[rev-vdW-DF2] reaction Al(CH3CH(CH2)CH3)3I* + ZrI3* → Al(CH3CH(CH2)CH3)2I* + Zr(CH3CH(CH2)CH3)I3* on Al-terminated D023-ZrAl3(110) (remark: this method puts whole depositions too far uphill; an adsorbate has partly split): reaction energy for separately adsorbed reactants and products = -0.51 eV
[HSE06 at r²SCAN's lattice] wurtzite AlN (space group P6_3mc), V_N–B_Al pair, charge +3, Cs symmetry, local vibrational mode: the 2nd highest of 2 (remark: may lie within the host's longitudinal optical band): harmonic vibrational frequency = 980 cm^-1
[rev-vdW-DF2] SiH4 adsorbed on Ru(0001) precovered with 5.9 Cl per nm², 1.02 nm² cell (remark: a pose with a barely broken bond is lower; an adsorbed state may be short-lived; only a state on top of the layer, and a chemisorbed one may have been missed; it may split as it lands): Bader charge on the adsorbate (net) = 0.00 e, ΔΦ_ads = 0.00 eV, maximum harmonic vibrational wavenumber of the adsorbate = 2178 cm^-1
[DFT-HSE06] β-Ga2O3 (space group C2/m), Be on Ga's site next to Li on Ga's site, charge -2, spin 1/2, on the Ga site with 4 O at a mean 1.84 Å and the Ga site with 6 O at a mean 2.00 Å, about C1 symmetry, nucleus: Li with 6 O at 1.97 to 2.29 Å, part of the defect, 2.26 Å from the atom with the most spin: a_iso(⁷Li) = -1.18 MHz, anisotropic ⁷Li hyperfine constant b (A∥ = a + 2b) = 1.96 MHz, ⁷Li quadrupole coupling constant (QCC) = -0.10 MHz, net unpaired spin inside the atomic Voronoi polyhedron = -0.003 electrons
[DFT-r2SCAN] monoclinic HfO2, N_i–Ti_Hf pair, spin-polarized, total moment 0 μB at charge state -1 and 1 μB at charge state -2, not the lowest-energy structure but a metastable one at charge state -1 (remark: one charge is never the lowest (negative U); such energies were too low in their lab check): Eem for electron capture at q = -1 (vertical, if radiative) = 0.19 eV, Franck-Condon photoionization energy for electron release from charge -2 = 1.86 eV
[DD-r²SCAN] diamond cubic Si (space group Fd-3m), Te_Si–Ga_Si pair, μ_tot(q = +1) = 0 μB, μ_tot(q = 0) = 1 μB (remark: depends on the cell's size): generalized coordinate change ΔQ, charge states +1/0 = 0.78 amu^½ Å, maximum ionic displacement between the +1 and 0 charge states = 0.04 angstrom
[rev-vdW-DF2//r²SCAN+rVV10] GaN(0001) with 3.8 × 10¹⁴ HF/cm² adsorbed on an initial termination of 75% Ga–NH2 and 25% Ga–NH3, lateral cell area of 1.05 nm² (remark: the polar slab has an unscreened field): shift of the vacuum level from the unmodified surface, relative to the potential deep in the slab = 0.21 eV
[r²SCAN+rVV10] shorted metal-ferroelectric-metal structure of Pca2_1 Hf0.5Zr0.5O2(001) with Mo(110) as top and bottom electrodes, 8 cation planes thick, ordered alloy, bcc Mo strained to fit the film, abrupt single-domain model, polarization counted from cubic fluorite, with Ru in place of the metal of the electrode's first plane at its top interface, polarized toward the top interface, at the interface that the polarization points toward (remark: not checked against measurements; an electrode reconstructed): area-normalised count of contacts from film oxygen to electrode ruthenium = 7.6 per nm², minimum O(film)–Ru(electrode) interatomic distance d_min = 2.13 angstrom, mean separation of film O and electrode Ru atoms in contact across the interface = 2.18 angstrom, area-normalised count of contacts from film zirconium to electrode ruthenium = 15.1 per nm², minimum Zr(film)–Ru(electrode) interatomic distance d_min = 2.67 angstrom, mean separation of film Zr and electrode Ru atoms in contact across the interface = 3.19 angstrom
[RPBE//r²SCAN+rVV10] bare InP (110) surface, reaction Ga(C2H5)3(g) → Ga(C2H5)2* + C2H5* (dissociative adsorption; Ga(C2H5)2 goes to the P atom and C2H5 to the In atom) at two bonded surface atoms (bare In and bare P), periodic cell with a 1.47 nm² cross section (remark: not checked against measurements): adsorption energy prior to reaction (negative values indicate binding) = 0.06 eV, final-state energy referenced to the separated reactants = -0.15 eV
[RPBE + defect scattering theory] Al3Ti (space group I4/mmm), V_Al–C_i pair, Al(2b) vacancy in the D0₂₂ phase (remark: not checked against measurements; another form has nearly the same energy): direction-averaged residual resistivity per atomic percent in the dilute limit = 13.4 μΩ cm per at.%
[PBEsol (partly with r²SCAN force constants) + T-matrix and Boltzmann transport] 3C-SiC (space group F-43m), W_Si center, neutral defect with 2 unpaired electrons, concentration 1 × 10²⁰ cm⁻³ (remark: the same calculation in r2SCAN missed its lab check; leaves out scattering by the defect's spin or reorientation; from a small supercell, whose images affect the defect strongly; the force constants are rough; sensitive to a small gap between the defect's levels): κph at T = 200 K = 194 W/mK, κph at T = 400 K = 137 W/mK, κph at T = 600 K = 104 W/mK
[DFT (LDA)] zinc blende GaN co-doped with 25% Zn and 8.33% W on the cation sites, zero stress, one Ga32Zn12W4N48 special quasirandom structure (SQS) (remark: not checked against measurements): energy referenced to the wurtzite polymorph = -44.5 meV per formula unit
[HSE06 on r²SCAN geometries] a-InGaZnO (In:Ga:Zn = 5:1:6), O atom (bonded to 1 In, 1 Ga and 2 Zn; to 1 In and 3 Zn without the defect; 3.34 Å from the defect) at an O vacancy (charge +2; the missing O was bonded to 4 Zn; nearest metals Zn at 2.0 Å, Zn at 2.1 Å, Zn at 2.1 Å, Zn at 2.3 Å and Ga at 3.3 Å) (remark: such values missed their lab check; a learned potential made the glass; the sign means little, as η is near 1): ¹⁷O QCC (C_Q) = 2.51 MHz
[optB88-vdW//rev-vdW-DF2] the reaction Al(C2H5)2(Cp)* → Al(C2H5)2* + (Cp)* on Al/Sc-terminated Al3Sc(111) (remark: the same calculation in rev-vdW-DF2 missed its lab check; an adsorbate's ring lies on the surface, and has nearly left its metal): activation energy (Ea) relative to the adsorbed reactant state = 0.06 eV
[optB88-vdW//rev-vdW-DF2] splitting of surface-bound BF into adsorbed boron and fluorine atoms on Ir(100) (remark: not checked against measurements): reaction energy for separately adsorbed reactants and products = 1.23 eV
[DFT-HSE06] alpha-Al2O3 (space group R-3c), Mg on Al's site next to Y on Al's site, charge 0, spin 1/2, about C1 symmetry, nucleus: O with 4 Al at 1.86 to 1.99 Å, 2.55 Å from the atom with the most spin: oxygen-17 hyperfine interaction tensor eigenvalue closest to zero = 1.92 MHz, ¹⁷O principal hyperfine coupling constant (middle by magnitude) = 1.97 MHz, largest-magnitude principal value of the ¹⁷O hyperfine tensor = -23.4 MHz, core correction A1c to the ¹⁷O Fermi-contact hyperfine coupling = 6.82 MHz
[LAK ΔSCF on r²SCAN geometries] a-InGaZnO (In:Ga:Zn = 1:3:2), Ga atom (with a share of the trapped electrons; neighbours O at 1.86, 1.87 and 1.89 Å; nearest metal In at 2.54 Å; 3.36 Å from the defect) at interstitial H (charge -1; as a hydroxyl; nearest metals Ga at 2.4 Å, Ga at 2.7 Å, Ga at 2.7 Å, In at 2.7 Å and In at 2.8 Å) (remark: not checked against measurements; a learned potential made the glass; metals trap two of the electrons, and in HSE06 such forms are almost never as stable as charge +1; without the cell's charged background, about 0.2 eV higher per unit of positive charge): Ga 2p core-level shift (CLS) from the mean Ga binding energy in the pristine film = -0.37 eV
[rev-vdW-DF2//r²SCAN+rVV10] bare AlSb(110), reaction Al(CH3)3(g) → Al(CH3)2* + CH3* (dissociative adsorption; Al(CH3)2 goes to the Sb atom and CH3 to the Al atom) at two bonded surface atoms (bare Al and bare Sb), 1.61 nm² slab cell (remark: not checked against measurements): adsorption energy prior to reaction, negative for binding = -0.97 eV, product energy referenced to the separated reactants = -1.20 eV
[DFT-HSE06] N_O near the SiO2/GaN heterointerface on the polar faces, amorphous SiO2 on GaN(000-1) (N face), interface no. 2, 2.6 Å from the interface into the SiO2, site with 2 Si nearest neighbours (remark: one site in one model): total spin moment in charge state +1 = 0.00 μB, closest-neighbor bond length of the N atom, to O, charge state +1 = 1.473 angstrom, Q(N) from IAO analysis, charge state +1 = -0.63 e
[LAK on r²SCAN geometries] amorphous In-Zn-O with In:Zn = 1:5, O atom (bonded to 4 Zn; 3.78 Å from the defect) at an O vacancy (charge 0; the missing O was bonded to 1 In and 3 Zn; nearest metals Zn at 1.6 Å, Zn at 2.1 Å, Zn at 2.3 Å, In at 2.6 Å and Zn at 3.3 Å) (remark: such values missed their lab check; a learned potential made the glass): ¹⁷O QCC (C_Q) = 1.26 MHz
[RPBE//r²SCAN+rVV10] surface formed by adsorbing 10.6 O per nm² on clean NiSi(010) (Miller indices in the Pnma cell whose shortest axis is b), reaction O(g) → O(surface), lateral cell area of 1.13 nm² (remark: not checked against measurements; a rebuilt layer, which a real surface needn't reach; the starting surface has a lower form): average ΔE of reaction over the coverage range from zero to the present coverage = -6.35 eV
[DFT-r2SCAN] diffusion of the pair of substitutional Ti and a vacancy on Rh sites along the Σ5 (310)[001] symmetric tilt grain boundary in CsCl-type RhAl (remark: not checked against measurements; not relaxed in its magnetic state): ΔE_seg (reference: same defect in bulk RhAl, negative = segregation favored) = -1.65 eV
[r²SCAN+rVV10//rev-vdW-DF2] dissociation of adsorbed SiH3CH3 into adsorbed CH3 and SiH3 on the Si-terminated (112) surface of tetragonal WSi2 carrying 4.0 N(CH3)2 per nm², simulation cell of 1.24 nm² in the surface plane (remark: not checked against measurements): reaction energy for separately adsorbed reactants and products = -0.57 eV
[HSE06 (partly with r²SCAN force constants) + T-matrix and Boltzmann transport] zinc-blende GeSi (space group F-43m), Mg on Si's site, ordered model, neutral, 2 unpaired electrons (remark: the same calculation in r2SCAN missed its lab check; leaves out scattering by the defect's spin or reorientation; the change in the bonds probably reaches beyond the atoms calculated; rough, as its electronic state depends on the k-points; the real, disordered material conducts heat much less well): κph (T = 300 K, n_def = 1 × 10¹⁷ cm⁻³) = 132 W/mK, lattice thermal conductivity κL (300 K, 1e18 defects/cm³) = 124 W/mK, κph (T = 300 K, n_def = 1 × 10¹⁹ cm⁻³) = 91.7 W/mK, kph (300 K, defect conc. 1e20 cm⁻³) = 42.7 W/mK, phonon thermal conductivity at 300 K and a defect density of 1 × 10²¹ cm⁻³ = 14.6 W/mK